DFT results

Formula	Symmetry	Functional	ΔH$_f$ [eV atom⁻¹]	lab value
Hg$_2$Cl	I4/mmm, no. 139	r2SCAN+rVV10	-0.5	-
Y$_2$Bi$_2$Te$_5$Se	R$\bar{3}$m, no. 166	r2SCAN+rVV10	-1.0	-
Ni$_4$Al$_3$Si	Im$\bar{3}$m, no. 229	DFT (r2SCAN)	-0.6	-
Zn$_2$MnPd$_2$O$_8$	C2/m, no. 12	r2SCAN+rVV10	-1.2	-
B33 titanium nickelide	-	DFT (PBE)	-0.4	TiNi (CsCl type, Pm-3m): formation enthalpy = -15.9 kcal/mol (298 K)
AgAu$_4$I$_5$	P$\bar{4}$2$_1$m, no. 113	r2SCAN+rVV10	-0.1	-
ZnBeF4	I-4	r2SCAN+rVV10	-3.0	-
Ti2MnGa	P4/mmm	DFT (r2SCAN)	-0.4	-
Rb$_2$TlAuS$_2$	Cc, no. 9	r2SCAN+rVV10	-0.8	-
SrZnSb$_2$	P4/nmm, no. 129	r2SCAN+rVV10	-0.7	-
HgAl$_2$O$_4$	I$\bar{4}$, no. 82	DFT (PBE)	-2.2	-
Be$_3$TiN$_3$	P6$_3$/mmc, no. 194	r2SCAN+rVV10	-1.4	-
CaAu$_2$Sn$_2$	P4/nmm, no. 129	DFT (r2SCAN)	-0.5	-
K$_3$FeF$_6$	Fm$\bar{3}$m, no. 225	r2SCAN+U	-2.9	-
lithium hexahydroxyplatinate (Li$_2$Pt(OH)$_6$)	P$\bar{3}$, no. 147	r2SCAN+rVV10	-1.2	-
Sr$_4$ZnTiOs$_2$O$_{12}$	P$\bar{1}$, no. 2	DFT (r2SCAN)	-2.5	-
NbTeI$_3$	P2/c, no. 13	r2SCAN+rVV10	-0.6	-
Li$_2$CoNi$_3$Ge$_2$	P$\bar{4}$m2, no. 115	DFT (r2SCAN)	-0.3	-
EuSeO$_3$	P$\bar{1}$, no. 2	hybrid DFT (HSE06)	-1.9	-
CeLuO3	Pnma	DFT (r2SCAN)	-3.7	-
PdPtI4	P-1	optB86b-vdW	-0.1	-
TmScPt2	Fm-3m	DFT (PBE)	-1.2	-
Y2Mo2O7	I41/a	r2SCAN+U	-3.0	-
TeO3	R-3c	r2SCANh	-0.9	formation enthalpy = -348 kJ/mol (298 K)
Si2AsPH2	P21	DFT (r2SCAN)	0.0	-
RbKCu2F6	P4/nbm	DFT (r2SCAN)	-2.4	-
NaReSiN$_4$	I$\bar{4}$, no. 82	DFT (PBE)	-0.4	-
Np3Ru2Bi	P4/mmm	DFT (PBE)	0.0	-
Sc$_2$OsCd	Fm$\bar{3}$m, no. 225	DFT (r2SCAN)	-0.4	-
Cr$_5$F$_{13}$	C2/m, no. 12	r2SCAN+U	-2.9	-
Ra$_2$BaWO$_6$	C2/m, no. 12	DFT (r2SCAN)	-2.9	-
LiAg$_2$O$_2$	P2/m, no. 10	DFT (r2SCAN)	-0.6	-